{"compound": "barium tellurite", "space_group": "No. 11", "system": "neutral oxygen vacancy", "method": "r²SCAN", "total magnetic moment change ΔM upon vacancy formation [μB]": 0.00}
{"compound": "Ba2Cu3VS6", "space_group": "No. 15", "system": "neutral copper vacancy", "method": "r²SCAN", "total magnetic moment change ΔM upon vacancy formation [μB]": 0.00}
{"compound": "Pd2SnAs", "space_group": "No. 14", "system": "neutral tin vacancy", "method": "r²SCAN", "total magnetic moment change ΔM upon vacancy formation [μB]": 0.00}
{"compound": "LiSiF5", "space_group": "P-1", "system": "neutral Si vacancy", "method": "r2SCAN+rVV10", "total magnetic moment change ΔM upon vacancy formation [μB]": 0.00}
{"compound": "SbTe2", "space_group": "No. 164", "system": "neutral antimony vacancy", "method": "r2SCAN+rVV10", "total magnetic moment change ΔM upon vacancy formation [μB]": 0.00}
{"compound": "anti-bixbyite trimagnesium dinitride", "system": "neutral magnesium vacancy", "method": "r²SCAN", "total magnetic moment change ΔM upon vacancy formation [μB]": 2}
{"compound": "Ca3Al2O6", "space_group": "I4/mmm", "system": "neutral O vacancy", "method": "HSE06", "total magnetic moment change ΔM upon vacancy formation [μB]": 0.00}
{"compound": "SrCu4Au8", "space_group": "No. 139", "system": "neutral copper vacancy", "method": "r²SCAN", "total magnetic moment change ΔM upon vacancy formation [μB]": 0.00}